Au₄V (I4/mmm), -1.5% biaxial strain in the (001) plane by HSE06 -> theoretical E_gap 0.00 eV